Calculated properties

Ag2FeGeSe4 in Pmn21, neutral Ge interstitial, 32-atom cell / DFT-PBEsol / total magnetic moment per cell 0.036 Bohr magnetons / highest spin moment of any atom 3.020 Bohr magnetons
NbTi4C4 in I4/m, Si substitutional on C (SiC), 1 in 16 / DFT-HSE06 / density of electronic states g(E) within roughly 0.4 eV on either side of the Fermi level 0.294 states/eV per atom
Ga2SiTe in I-42d / DFT-HSE06 / computed largest Eg near the Fermi energy 1.508 eV / computed electronic gap between occupied and empty levels 1.508 eV
Zn3CdO4(100) surface in I-42m, 7.0 Å film / DFT-PBEsol / E_vac − E_VBM 6.42 eV
Ag2Mg4Ca in P42/mnm, neutral N in an interstitial position (N_{i}), 28-atom cell / optPBE-vdW / density of electronic states g(E) within roughly 0.4 eV on either side of the Fermi level 0.413 states/eV per atom
CuMgSb in Cmc21 / DFT-r2SCAN / density of electronic states g(E) within roughly 0.4 eV on either side of the Fermi level 0.115 states/eV per atom
SnSi5 in P3m1, neutral missing Sn atom (VSn) (site 1 of 2), 36-atom cell, Sn-rich / DFT-r2SCAN / defect formation energy 1.88 eV
AuRhHf4 in P4/mmm, Y substitutional on Hf (YHf) (13-fold site), 1 in 16 / DFT-r2SCAN / density of electronic states g(E) within roughly 0.4 eV on either side of the Fermi level 0.634 states/eV per atom